Computed values

With r2SCAN+U, we obtain for WLuO4 (P2/c) a bulk modulus of 177 GPa. Calculations on BSb (F-43m) with r²SCAN yield a bulk modulus of 105 GPa. Calculations on In3AsS3 (Cm) with r2SCAN+rVV10 yield a bulk modulus of 32 GPa. With r2SCAN+rVV10, we obtain for Ca2Sr2As2O (I4/mmm) a bulk modulus of 59 GPa.